Computed values

Compound & Space group & Case & Functional & Remark & Result \\
\hline
GeSi$_{3}$ & P$\bar{4}$m2, tetragonal & O interstitial, alloy with an ordered atomic arrangement & DFT-r2SCAN & - & minimum O–Si interatomic distance in charge state 0 1.63 Å \\
C40 MoSi$_{2}$ & - & O interstitial & DFT-HSE06 & this charge state isn't settled & minimum O–Si interatomic distance in charge state 0 1.65 Å; minimum O–Si interatomic distance in charge state -2 1.71 Å \\
β-Si$_{3}$N$_{4}$ & - & O atom occupying a N lattice site, Wyckoff position 2c, coordinated by 3 Si at an average distance of 1.73 Å & DFT-r2SCAN & - & minimum O–Si interatomic distance in charge state -1 1.64 Å; oxygen displacement from the lattice site in the -1 charge state 0.21 Å \\
zinc-blende GeSi & F$\bar{4}$3m, cubic & O atom occupying a Ge lattice site & DFT-HSE06 & - & minimum O–Si interatomic distance in charge state 0 1.70 Å; oxygen displacement from the lattice site in the 0 charge state 0.99 Å; minimum O–Si interatomic distance in charge state -1 1.68 Å; oxygen displacement from the lattice site in the -1 charge state 1.26 Å \\
4H-SiC & P6$_{3}$mc, hexagonal & O atom occupying a C lattice site, lattice site of multiplicity 2 and Wyckoff letter b, bonded to 4 Si, bond lengths averaging 1.88 Å & DD-RSH-CAM & - & minimum O–Si interatomic distance in charge state +2 1.98 Å; oxygen displacement from the lattice site in the +2 charge state 0.01 Å; minimum O–Si interatomic distance in charge state +1 1.83 Å; oxygen displacement from the lattice site in the +1 charge state 0.38 Å; minimum O–Si interatomic distance in charge state 0 1.75 Å; oxygen displacement from the lattice site in the 0 charge state 0.70 Å \\